Computed values

formula	space group	system	functional	remark	result	measured
Ag2CdGeTe4	I-4	-	MPB, on r2SCAN+rVV10 with the gap of HSE06	-	shortest wavelength at which a waveguide's dispersion is anomalous 1809 nm	-
SbTe$_{2}$S$_{6}$	C2/m	-	vdW-DF-cx	-	formation energy -0.03 eV per atom	-
NdAgO$_{2}$	R$\bar{3}$m	-	DFT (r2SCAN)	-	bulk modulus 106 GPa	-
Zn$_{2}$Sn$_{2}$SbAs$_{3}$	C2	-	hybrid DFT (HSE06)	-	theoretical band gap 0.51 eV	-
YFeCo$_{3}$B	P6/mmm	-	DFT (r2SCAN)	-	density 7.31 g/cm³; energy above competing phases 74 meV/atom; cohesive energy 5.11 eV/atom; states at Fermi level 0.69 per eV per atom	-
Sr$_{2}$In$_{2}$O$_{5}$	Pbcm	-	hybrid DFT (HSE06)	-	formation energy -2.10 eV per atom	-
Ti$_{3}$OsB$_{4}$	Pmmm	-	DFT (r2SCAN)	-	density 7.80 g/cm³; energy above competing phases 11 meV/atom; cohesive energy 6.89 eV/atom; states at Fermi level 0.19 per eV per atom	-
Ca$_{2}$Ni$_{2}$Cu	Cmce	-	r2SCAN+rVV10	-	shear modulus 31 GPa; Young's modulus 82 GPa	-
Cu$_{2}$HgGeSeS$_{3}$	Cm	-	hybrid DFT (HSE06)	-	volume 21.0 Å³ per atom	-
LaVN3	P1	-	AMSET without the carriers' screening of phonons (r2SCAN's bands fitted to HSE06's, with spin-orbit coupling)	-	mobility of electrons at 900 K by AMSET 2 cm²/(V s); peak power factor with electrons at 900 K by AMSET 7.2 μW/(cm K²); Seebeck coefficient with 10¹⁹ electrons per cm³ at 900 K by AMSET -534 μV/K; peak figure of merit with electrons at 900 K for an assumed lattice 0.50; mobility of electrons at 900 K by AMSET along the second-best axis 2 cm²/(V s); rate at which polar phonons scatter electrons in the pure crystal at 900 K 367.5 per ps	-
Ag2HgGeSe2S2	C2	-	DFT (r2SCAN)	-	electron-phonon coupling λ with 0.1 holes per atom in r2SCAN 0.60; logarithmic mean energy of the phonons that couple with 0.1 holes per atom in r2SCAN 5.7 meV; superconducting temperature by anisotropic theory with 0.1 holes per atom in r2SCAN 1.3 K; superconducting temperature with 0.1 holes per atom in r2SCAN 1.2 K	-
TiMoS$_{3}$	P2$_{1}$/m	-	DFT (r2SCAN)	-	resistivity at 300 K of a square wire 8 nm wide in r2SCAN, with any correction for spin-orbit coupling 119.7 μΩ cm; Drude lifetime of the electrons at 300 K 7.5 fs; phonon-limited resistivity at 77 K by Ziman's formula in r2SCAN, with any correction for spin-orbit coupling 15.82 μΩ cm; plasma energy in r2SCAN 2.49 eV; rise of the phonon-limited resistivity with temperature at 300 K in r2SCAN, with any correction for spin-orbit coupling 0.371 % per K; ratio of the highest to the lowest resistivity by direction in r2SCAN, with any correction for spin-orbit coupling 1.84	-
Al$_{2}$Ge$_{2}$O$_{7}$	C2/c	-	hybrid DFT (HSE06)	-	least vertical distance from the electrons' band to the next, near its edge, in HSE06, up to 5 eV 1.97 eV	-
Mn$_{13}$Fe$_{3}$	Amm2	-	DFT (r2SCAN)	-	shear modulus 55 GPa; Young's modulus 137 GPa	-
lead selenide	Cmcm	-	hybrid DFT (HSE06)	-	theoretical band gap 1.25 eV	PbSe (cubic, Fm-3m): band gap = 0.27 eV (300 K)
AuGeAs	C2	temperature: 300, grain: 20, mass of: Au, mass: 74.0	Boltzmann equation in r2SCAN+rVV10, with Au's mass set to 74	-	share of the lattice thermal conductivity that is tunnelling between modes at 300 K by the Boltzmann equation in r2SCAN, with one element's mass changed 0.30 %; share of the heat-carrying phonons' scattering that is by four-phonon collisions at 300 K by the Boltzmann equation in r2SCAN, with one element's mass changed 6.4 %; free path beyond which half of the heat is carried at 300 K by the Boltzmann equation in r2SCAN, with one element's mass changed 124.8 nm; lattice thermal conductivity along a at 300 K by the Boltzmann equation in r2SCAN, with one element's mass changed 15.16 W/(m K); lattice thermal conductivity along b at 300 K by the Boltzmann equation in r2SCAN, with one element's mass changed 27.57 W/(m K); lattice thermal conductivity along c at 300 K by the Boltzmann equation in r2SCAN, with one element's mass changed 29.58 W/(m K)	-
Cu2NiSiO5	C2/m	-	r2SCAN+U	-	bulk modulus 132 GPa	-
Ir$_{3}$B$_{2}$(131) surface	Fdd2	-	DFT (r2SCAN)	-	surface energy 2.27 J/m²	-
Zn$_{2}$GeSiAs$_{4}$	I$\bar{4}$	-	strained cells' levels (r2SCAN, without spin-orbit coupling)	-	holes' deformation potential 1.8 eV	-
FeIr5Al6	Cmmm	element: Ir	r2SCAN, with a core hole	-	mean Ir 4f7/2 binding energy with a core hole 60.69 eV; range of the Ir 4f7/2 binding energies over the sites 0.06 eV	-
K3SbSe4	R3c	temperature: 30	r2SCAN+rVV10	-	lattice thermal conductivity along c at 30 K by the Boltzmann equation in r2SCAN 3.60 W/(m K)	-
lithium indium diselenide	Pna2$_{1}$	-	r2SCANh, of the electrons alone, at long wavelengths	-	birefringence 0.043; refractive index 2.254	refractive index = 2.2913 (single crystal, at 2000 nm, middle principal value, as-grown crystal, n_Y)
Sc$_{3}$Rh$_{4}$	R$\bar{3}$	-	r2SCAN+rVV10, for the best-conducting or the mean polarisation	above a zero of ε1 at 2.28 eV that is too damped to count	energy of the lowest plasmon for the best-conducting or the mean polarisation 10.62 eV	-
MgMnO$_{3}$ ilmenite	-	-	r2SCAN+U	without scattering by spins	lattice thermal conductivity along a at 300 K by the Boltzmann equation in r2SCAN+U 24.46 W/(m K); lattice thermal conductivity along b at 300 K by the Boltzmann equation in r2SCAN+U 24.46 W/(m K); lattice thermal conductivity along c at 300 K by the Boltzmann equation in r2SCAN+U 18.34 W/(m K); lattice thermal conductivity in its best direction at 300 K by the Boltzmann equation in r2SCAN+U 24.46 W/(m K); mean lattice thermal conductivity with one isotope of each element at 300 K by the Boltzmann equation in r2SCAN+U 22.73 W/(m K)	-